DFT results

crystal, case, method, remark, average initial-state O 1s BE shift vs. the same atoms in the defect-free cell [eV]
amorphous InGaZnO4 (cooled at 3 K/ps), "11 O atoms (those within 4 Å of the defect) at an O vacancy (charge 0; the missing O was bonded to 2 In and 1 Ga; nearest metals Ga at 1.5 Å, In at 1.8 Å, In at 2.4 Å, Zn at 3.2 Å and Zn at 3.2 Å)", DFT (r2SCAN), not checked against measurements; a learned potential made the glass, -0.01